DFT results

With r2SCAN meta-GGA, we obtain for CsRbLi3I5 (Cm) a conduction-band effective mass of 0.33 m0.